Computed values

compound	symmetry	theory	remark	result	lab value
chalcopyrite copper iron sulfide	-	PBEsol	the same as without the splitting, since it is a metal in PBEsol	highest vibrational frequency at Γ including longitudinal-transverse optical splitting 389 cm-1	-
rutile MnF2	P42/mnm	HSEsol	-	highest vibrational frequency at Γ including longitudinal-transverse optical splitting 501 cm-1	-
NiO (nickel oxide)	Fm-3m	PBEsol+U, on the crystal relaxed again in that, with a U of 6.2 eV on Ni	-	highest vibrational frequency at Γ including longitudinal-transverse optical splitting 569 cm-1; zone-centre longitudinal optic mode frequency 569 cm-1	zone-centre LO phonon = 577 cm⁻¹ (298 K, neutron scattering)
RuO2 (ruthenium dioxide)	P42/mnm	PBE0	-	highest vibrational frequency at Γ including longitudinal-transverse optical splitting 800 cm-1	-
3R-copper indium oxide	-	r²SCAN	-	highest vibrational frequency at Γ including longitudinal-transverse optical splitting 722 cm-1	-
sylvanite AgAuTe4	-	PBE	the same as without the splitting, since it is a metal in PBE	highest vibrational frequency at Γ including longitudinal-transverse optical splitting 163 cm-1	-
As3Sn4	R-3m	r2SCAN+rVV10, harmonic	the same as without the splitting, since it is a metal in r²SCAN+rVV10	highest vibrational frequency at Γ including longitudinal-transverse optical splitting 172 cm-1	-
KPb2Cl5 (potassium lead chloride)	P21/c	r2SCANh	it relaxed far from the starting structure	highest vibrational frequency at Γ including longitudinal-transverse optical splitting 229 cm-1	-